2×1-reconstructed Si(001), otherwise Br-terminated, reaction Si2H6(g) → SiH3* + SiH3* (dissociative adsorption) at the two atoms of one dimer (bare Si and bare Si), lateral cell area of 2.36 nm² / transition-state theory on HSE06-D3(BJ)//r²SCAN+rVV10 with a ωB97M-V cluster correction (remark: r2SCAN+rVV10 missed its lab check on barriers) / log10 of the rate of crossing the barrier in s⁻¹ (from the gas at 1 Torr, per free site, 400 °C): -0.3 / log10 of the rate of crossing the barrier in s⁻¹ (from the gas at 1 Torr, per free site, 600 °C): 0.1 / log10 of the rate of crossing the barrier in s⁻¹ (from the gas at 1 Torr, per free site, 800 °C): 0.3 / log10 of the rate of crossing the barrier in s⁻¹ (from the gas at 1 Torr, per free site, 1000 °C): 0.5 / log10 of the rate constant of crossing the barrier in s⁻¹ (from the adsorbed state, 400 °C): 5.9 / log10 of the rate constant of crossing the barrier in s⁻¹ (from the adsorbed state, 600 °C): 7.3
silanol-terminated SiO2(101) in the α-cristobalite structure, αOH = 4.9 OH/nm² (single silanols only), reaction O-WF5* + NH3 → O-WF4(NH2)* + HF (co-reactant's ligand exchange; following O-H* + WF6 → O-WF5* + HF; the grafted W is bonded to one O of the surface), lateral cell area of 1.63 nm² / transition-state theory on RPBE//r²SCAN+rVV10 (remark: r2SCAN+rVV10 missed its lab check on barriers; a higher saddle may lie on the way; a lower path may exist; the products lie above the transition state) / log10 of the rate of crossing the barrier in s⁻¹ (from the gas at 1 Torr, per free site, 100 °C): -11.5 / log10 of the rate of crossing the barrier in s⁻¹ (from the gas at 1 Torr, per free site, 200 °C): -8.9 / log10 of the rate of crossing the barrier in s⁻¹ (from the gas at 1 Torr, per free site, 300 °C): -7.2 / log10 of the rate of crossing the barrier in s⁻¹ (from the gas at 1 Torr, per free site, 400 °C): -5.9